Calculations on MgCdBeSnS4 (space group I-4) with CAM-B3LYP yield a theoretical bandgap of 3.66 eV.

Calculations on rhombohedral gold indium tin antimonide Au2In2SnSb (space group R3m) with MACE-MPA-0 (machine-learned potential) (remark: without LO-TO splitting) yield a highest-frequency Γ mode without LO–TO splitting of 117 1/cm.

Calculations on orthorhombic Ni-Rh-Cu compound NiRhCu3 (space group Imm2) with HSE06 (remark: doubtful: it includes the strain energy of another functional's geometry) yield a formation energy from the elements of 0.09 eV atom⁻¹.

With PBEsol+D3(BJ), we obtain for In2Al2PAs3 (space group Cmm2) (-3% biaxial strain in the (001) plane) a total energy per atom referenced to zero strain of 13.90 meV per atom and a ⟨σ∥⟩ (tension positive) of -3.121 GPa.

With r2SCAN, we obtain for HfNbMo2N4 (space group P-3m1) an electronic density of states near the Fermi level (within about 0.4 eV) of 0.498 states/eV per atom.

With PET-OMat-S (machine-learned potential), we obtain for SrFeCr2O8 (space group P-3m1) an elastic constant C44 of 24.05 GPa, a polycrystalline Poisson's ratio ν (Hill average) of 0.319, a polycrystalline longitudinal sound velocity of 5.175 km s⁻¹, a polycrystalline shear wave velocity of 2.670 km s⁻¹ and a Debye temperature derived from elastic moduli of 359.1 K.

With HSE06, we obtain for monoclinic sodium gallium arsenide NaGaAs (space group C2/m) a theoretical Eg (direct) of 1.036 eV.

With LDA, we obtain for Hf2MnCo3 (space group R-3m) a minimum optical phonon frequency ω_min at the Γ point (imaginary modes negative) of 125.6 1/cm.

Calculations on KNaLiAg3P2 (space group R3m) with LDA (remark: doubtful: it includes the strain energy of another functional's geometry) yield a formation energy from the elements of -0.29 eV atom⁻¹.

Calculations on C7H6Cl4N2O2 (space group Cc) (at 4 GPa) with rVV10 (remark: doubtful: two programs disagree under rVV10) yield a directionally averaged hole effective mass (harmonic mean) of 5.277 m_e.

With LDA, we obtain for rhombohedral Am-Bi compound AmBi (space group R-3m) an electronic density of states near the Fermi level (within about 0.4 eV) of 2.322 states/eV per atom, a highest Gamma-point phonon wavenumber of the calculated cell of 111.9 1/cm and a maximum local spin moment of 6.253 μ_B.

Calculations on hexagonal sodium silver gold sulfide Na2AgAuS2 (space group P-6m2) with PET-OMat-S (machine-learned potential) yield an atomic volume of 21.5 Å³/atom.

With PBEsol, we obtain for trigonal nickel nitride Ni6N (space group P-31m) a formation energy from the elements of -0.01 eV atom⁻¹.

Calculations on monoclinic Ca2Cu2LaSe6Y (space group Pm) with r2SCAN (remark: doubtful) yield a directionally averaged hole effective mass (harmonic mean) of 0.929 m_e.

Calculations on orthorhombic scandium tantalum niobium oxide Sc2TaNbO8 (space group Pnc2) (biaxial ε∥ = +2.4%, (001) plane) with HSE06 yield a theoretical Eg (direct) of 4.417 eV.

Calculations on MgZnMo2N4 (space group P-3m1) (-3.6% uniaxial strain along [0001]) with r2SCAN yield a CBM effective mass of 0.51 m_e.